Computed values

| crystal | space group | theory | result | expt. |
|---|---|---|---|---|
| AgZn2AlS4 | I-42m | DFT-r2SCAN | density 4.01 g/cm³; energy above competing phases 13 meV/atom; cohesive energy 3.59 eV/atom | - |
| In5As3S3 | Pmm2 | BSE on r²SCAN | linear dichroism of the S K edge 0.23 Mb; depth of the S K edge's first peak under the conduction band by the Bethe-Salpeter equation -0.9 eV | - |
| Heusler AlNbCo2 | Fm-3m | DFT-r2SCAN | bulk modulus 201 GPa | - |
| TaBaRbS4 | Pnma | r²SCAN+rVV10 | energy of formation -1.74 eV/atom | - |
| TaTe3 | Cmcm | the Boltzmann equation for a metal (r²SCAN, scaled by Ziman's formula, with PBEsol's spin-orbit correction) | phonon-limited resistivity at 77 K by Ziman's formula in r2SCAN, with any correction for spin-orbit coupling 12.68 μΩ cm | - |
| PdTlPb | Fmmm | DFT-r2SCAN | energy of formation -0.19 eV/atom | - |
| LaNiO4 | P-1 | r²SCAN+U | density 5.62 g/cm³; energy above competing phases 169 meV/atom | - |
| Ba3MgTa2O9 | P-3m1 | DFT-r2SCAN | density 7.61 g/cm³; energy above competing phases -69 meV/atom; cohesive energy 6.60 eV/atom | density 7.637 g/cm³ (hexagonal perovskite, ceramic, X-ray density) |